monoclinic WCuS₄ [P2/c] (P = 4 GPa) was studied in HISS+SOC, where its near-Fermi-level density of states (DOS, window half-width ≈ 0.4 eV) equals 0.359 states/eV per atom.
Within r2SCAN, Co9InSn2 [P-3m1] (on the lattice of Co9AuSn2) is found to have a near-Fermi-level density of states (DOS, window half-width ≈ 0.4 eV) of 0.836 states/eV per atom, a degree of spin polarisation around E_F of -60.83 % and a maximum site-projected spin moment of 1.961 Bohr magnetons.
μ-Co₇Mo₆ (P = 3 GPa) was studied in PBEsol, where its near-Fermi-level density of states (DOS, window half-width ≈ 0.4 eV) equals 1.167 states/eV per atom, its degree of spin polarisation around E_F equals -4.94 % and its maximum site-projected spin moment equals 0.943 Bohr magnetons.
Within BEEF-vdW, trigonal PbSi₅Ge₆ [P3m1] (P = 1 GPa) is found to have a near-Fermi-level density of states (DOS, window half-width ≈ 0.4 eV) of 0.172 states/eV per atom.
trigonal VSiC₂ [P3m1] ([112̄0] axis strained uniaxially by -0.5%) was studied in HSE12s, where its near-Fermi-level density of states (DOS, window half-width ≈ 0.4 eV) equals 0.213 states/eV per atom.
Within LDA, Ba5YC6 [C2/m] is found to have a near-Fermi-level density of states (DOS, window half-width ≈ 0.4 eV) of 1.110 states/eV per atom.
Within r2SCAN, orthorhombic Mo₁₄NbTi [Cmmm] ([001] axis strained uniaxially by +1.5%) is found to have a near-Fermi-level density of states (DOS, window half-width ≈ 0.4 eV) of 0.555 states/eV per atom and a tension-positive uniaxial stress of 4.026 GPa.
Within rev-vdW-DF2, hexagonal NbTi₃Se₈ [P6̄m2] is found to have a near-Fermi-level density of states (DOS, window half-width ≈ 0.4 eV) of 0.647 states/eV per atom.
Within PBEsol, orthorhombic VTiO₄ [Cmmm] is found to have a near-Fermi-level density of states (DOS, window half-width ≈ 0.4 eV) of 0.455 states/eV per atom, a degree of spin polarisation around E_F of 83.55 %, a maximum site-projected spin moment of 0.917 Bohr magnetons and an energy difference ΔE with respect to the I41md ordered configuration of 14.58 meV/atom.
Within PBEsol+SOC, KUCuS3 [Cmcm] is found to have a near-Fermi-level density of states (DOS, window half-width ≈ 0.4 eV) of 0.878 states/eV per atom, a maximum site-projected spin moment of 1.622 Bohr magnetons and a maximum magnitude of the site-projected orbital moment of 2.163 Bohr magnetons.
Within OFR2, CaY3In8 [R3m] is found to have a near-Fermi-level density of states (DOS, window half-width ≈ 0.4 eV) of 0.547 states/eV per atom.
Within r2SCAN, orthorhombic Ti₃WO₈ [Immm] (-1.2% equibiaxial strain in (001)) (remark: doubtful: the average over energy may be far from the value at the Fermi level itself, and can even change the other way) is found to have a near-Fermi-level density of states (DOS, window half-width ≈ 0.4 eV) of 0.367 states/eV per atom.
trigonal Al₂Ag₆Ni₃Ir [P3m1] (in the IrNi₃Cu₆Al₂ lattice) was studied in BEEF-vdW, where its near-Fermi-level density of states (DOS, window half-width ≈ 0.4 eV) equals 0.474 states/eV per atom.
Within r2SCAN, trigonal Ti₂WTa₃C₆ [P3̄m1] ([112̄0] axis strained uniaxially by -1%) is found to have a near-Fermi-level density of states (DOS, window half-width ≈ 0.4 eV) of 0.314 states/eV per atom, an energy difference ΔE with respect to the unstrained lattice of 1.683 meV/atom and a tension-positive uniaxial stress of -5.246 GPa.
Fe2CoPd9 [P4/mmm] was studied in optPBE-vdW, where its near-Fermi-level density of states (DOS, window half-width ≈ 0.4 eV) equals 1.139 states/eV per atom, its degree of spin polarisation around E_F equals -53.50 % and its maximum site-projected spin moment equals 3.195 Bohr magnetons.
NbPd6Cu [Amm2] was studied in HSE06, where its near-Fermi-level density of states (DOS, window half-width ≈ 0.4 eV) equals 0.470 states/eV per atom.
Within r2SCAN+rVV10, trigonal Cr₃Ti₃CN₅ [P3m1] is found to have a near-Fermi-level density of states (DOS, window half-width ≈ 0.4 eV) of 0.364 states/eV per atom, a degree of spin polarisation around E_F of 36.62 % and a maximum site-projected spin moment of 2.875 Bohr magnetons.
trigonal Hf₄Se₇Te [P3m1] (-4.5% equibiaxial strain in (0001)) was studied in HSE06+D3(BJ), where its near-Fermi-level density of states (DOS, window half-width ≈ 0.4 eV) equals 0.123 states/eV per atom.
HfPt6Ge6 [P6/mmm] was studied in HSE06, where its near-Fermi-level density of states (DOS, window half-width ≈ 0.4 eV) equals 0.384 states/eV per atom.
URe2 [Cmcm] (+3% biaxial strain in the (001) plane) was studied in HSE12s, where its near-Fermi-level density of states (DOS, window half-width ≈ 0.4 eV) equals 0.810 states/eV per atom.
TiPt9Cu2 [I4/mmm] (I4/mmm order with 56% unlike pairs) was studied in PBEsol, where its near-Fermi-level density of states (DOS, window half-width ≈ 0.4 eV) equals 0.866 states/eV per atom and its energy difference ΔE with respect to the P4/mmm ordered configuration equals -3.381 meV/atom.
Within r2SCAN, monoclinic MoSbO₅ [C2/c] (P = 4 GPa) is found to have a near-Fermi-level density of states (DOS, window half-width ≈ 0.4 eV) of 0.150 states/eV per atom.
Within HSE06+D3(BJ), triclinic Au₂SnH₈ [P1̄] (remark: doubtful: the average over energy may be far from the value at the Fermi level itself, and can even change the other way) is found to have a near-Fermi-level density of states (DOS, window half-width ≈ 0.4 eV) of 0.017 states/eV per atom.
Within MS0, Ga7P2N4Sb [R3m] is found to have a near-Fermi-level density of states (DOS, window half-width ≈ 0.4 eV) of 0.112 states/eV per atom.